First-principles data

We ran harmonic transition-state theory on rev-vdW-DF2 on the reaction H2* → 2 H* on Mo(110) precovered with 2.3 PhEt per nm² (1.75 nm² cell, PhEt: ethylbenzene) (remark: this method missed its lab check on clean surfaces' barriers; any barrier to entering the layer is left out) and found that its log10 of the unblocked reaction probability per gas-surface encounter at 300 °C (no blocking by the layer) is 0.0.
When the reaction CH3OH* → CH3O* + H* on Rh(211) precovered with 9.4 CO per nm² (1.07 nm² cell) is calculated with harmonic transition-state theory on r²SCAN+rVV10//rev-vdW-DF2 (remark: the same calculation in rev-vdW-DF2 missed its lab check on clean surfaces' barriers; the layer rearranges into a higher form than its reference, and a lower one may exist; any barrier to entering the layer is left out; the slab's lower magnetic state isn't used), the log10 of the unblocked reaction probability per gas-surface encounter at 300 °C (no blocking by the layer) is -3.5.
When HCHO* → CH₂* + O* on Ru(0001) with 3.1 Me-amd per nm² (1.59 nm² cell, Me-amd: N,N'-dimethylacetamidinate) is calculated with harmonic transition-state theory on RPBE//rev-vdW-DF2 (remark: any barrier to entering the layer is left out), the log10 of the unblocked reaction probability per gas-surface encounter at 300 °C (no blocking by the layer) is -13.5.
When the elementary step SiH₃OC(CH₃)(CHC(CH₃)(O))(ads) → acac(ads) + SiH₃(ads) on the Ir(100) surface (acac: acetylacetonate) is calculated with harmonic transition-state theory on optB88-vdW//rev-vdW-DF2 (remark: the same calculation in rev-vdW-DF2 missed its lab check on barriers; the path may rise further; it probably has a faster way to split; only an estimate, as no saddle converged; a reactant or product has no intact minimum; further bonds break past the saddle), the log10 of the reaction probability per incident gas molecule at 300 °C is 0.0.